(110) Ti2NbCN2 surface (I4mm), 10.7 Å film; TASK; density of states within about 0.2 eV of the Fermi level 0.331 states/eV per atom
La2IrPd (P4/mmm); HSE06 hybrid DFT; density of states within about 0.2 eV of the Fermi level 0.389 states/eV per atom; mean Fermi velocity 7.557 10⁵ m/s
(10-10) NiZn2Al6 surface (P-62m), 6.0 Å film; DFT (PBEsol); density of states within about 0.2 eV of the Fermi level 0.394 states/eV per atom
(010) Zr3Ti2N5 surface (Immm), 8.9 Å film; HSE12s; density of states within about 0.2 eV of the Fermi level 0.451 states/eV per atom
Rh4Ni5 (I4/mmm); r²SCAN+rVV10; density of states within about 0.2 eV of the Fermi level 0.935 states/eV per atom; spin polarisation near the Fermi level -28.01 %; largest spin moment on one atom 0.914 μB
(110) Hf3MnIr2 surface (P4/mmm), 4.6 Å film; r²SCAN+rVV10 (remark: doubtful); density of states within about 0.2 eV of the Fermi level 0.880 states/eV per atom; spin polarisation near the Fermi level -16.42 %
(110) MgAg2Zn surface (Fm-3m), 4.5 Å film; DFT (PBEsol) (remark: doubtful); density of states within about 0.2 eV of the Fermi level 0.485 states/eV per atom
(100) NbW8 surface (I4/mmm), 4.8 Å film; HSE06 hybrid DFT; density of states within about 0.2 eV of the Fermi level 1.018 states/eV per atom